DFT results

Ge4S2SeTe (space group Pm), sheet, 1 layer
functional: HSE06@PBE
ionization potential: 4.6 eV

Hf1 N4 Nb2 Ta1 (space group P3m1), point defect V_{Nb}⁰ (site 2 of 2), vs. pure elements, 32 atoms/cell
functional: AM05
remark: doubtful: it includes the strain energy of another functional's geometry
formation energy: 3.3 eV

NbTiN2 (space group P3m1)
functional: DFT (PBE)
density of states within about 0.2 eV of the Fermi level: 0.706 states/eV per atom
mean Fermi velocity: 2.820 10⁵ m/s

Cd1 Pb1 Te2(11-20) surface (space group R-3m), 8.8 Å thick film
functional: DFT (PBEsol)
surface energy: 0.3 J/m2

CaAl2Si2 (space group P-3m1), (11-20) surface, 6.2 Å film
functional: DFT (PBEsol)
work function: 4.2 eV

Al1 In1 Mg1 O4 (space group R3m)
functional: PBE+D3(BJ)
remark: doubtful: it includes the strain energy of another functional's geometry
formation energy: -2.5 eV/atom

HfZrO4 (space group P-4m2), neutral Zr vacancy, under -0.75% of biaxial strain in the (001) plane, 24-atom cell, from the pure elements
functional: DFT (PBEsol)
remark: doubtful: it includes the strain energy of another functional's geometry
formation energy: 16.4 eV

ZrO2 (space group P42/nmc), (100) surface, 3.6 Å film
functional: DFT (PBEsol)
remark: doubtful: it includes the strain energy of another functional's geometry
surface energy: 0.9 J/m2
observed: ZrO2 (tetragonal, P42/nmc): mean surface energy = 0.9 J/m² (nanostructure, surface enthalpy, nanocrystalline samples, area from XRD crystallite size, oxide melt solution calorimetry)

Fe6 Ge6 Zr1 (space group P6/mmm)
functional: DFT (PBEsol)
magnetic moment: 0.6 μB/atom

BaSrHf2O6 (space group I-42m)
functional: DFT (PBE)
remark: doubtful
hole mass (harmonic mean over directions): 2.193 m_e

Al2 As3 Ga1(11-20) surface (space group P3m1), 10.0 Å thick film
functional: DFT (PBE)
ionization potential: 5.2 eV

Al3 Ga2 In3 N8 (space group Cm)
functional: DFT (PBEsol)
energy of mixing from In3GaN4 and Al3GaN4 in the Pm structure: 57.39 meV/atom

Co1 Cu1 Mo1 Ni1(100) surface (space group I-4m2), 7.2 Å thick film
functional: DFT (PBE)
work function: 4.7 eV

Si4 Ta1 Ti1 (space group Amm2), point defect V_{Si}⁰ (site 3 of 4), vs. pure elements, 30 atoms/cell
functional: MACE-MPA-0 (machine-learned potential)
formation energy: 1.5 eV

AlAg3 (space group Pm-3m), neutral Ag vacancy, 32-atom cell, Al-rich
functional: PBE+D3(BJ)
remark: doubtful: it includes the strain energy of another functional's geometry
formation energy: 1.2 eV

Ru1 Se1 Te1 (space group P2₁3)
functional: PBE0
computed band gap: 1.8 eV

C3 Ge3 Si4 Sn2 (space group Pmm2), point defect Cᵢ⁰, vs. pure elements, 24 atoms/cell
functional: DFT (PBE)
remark: doubtful: it includes the strain energy of another functional's geometry
formation energy: 1.8 eV

Cd1 Mg3 O4 (space group Pm)
functional: MACE-MPA-0 (machine-learned potential)
bulk modulus: 97 GPa

In1 N3 Sc2(110) surface (space group I4/mmm), 9.2 Å thick film
functional: DFT (PBEsol)
remark: doubtful: it includes the strain energy of another functional's geometry
surface energy: 1.2 J/m2

hexagonal La₂O₃, point defect P_{O} (4-fold site), dopant: P, 11.1%
functional: DFT (PBE)
computed widest gap near the Fermi level: 2.358 eV
computed gap between filled and empty levels: 0.000 eV
observed: undoped La2O3 (P-3m1): band gap = 5.4 eV

Cd1 Mg3 Se4 (space group P-43m)
functional: DFT (PBE)
static dielectric constant: 8

Cd3 S2 Se1(11-20) surface (space group P-3m1), 7.7 Å thick film
functional: DFT-LDA
ionization potential: 5.3 eV

Pd1 Pt1 Sr1 (space group Imma)
functional: AM05
remark: doubtful: it includes the strain energy of another functional's geometry
formation energy: -0.7 eV/atom

antiperovskite Na₃OCl, point defect V_{O}⁰, supercell size: 35 atoms
functional: DFT (PBEsol)
computed widest gap near the Fermi level: 1.163 eV
computed gap between filled and empty levels: 1.163 eV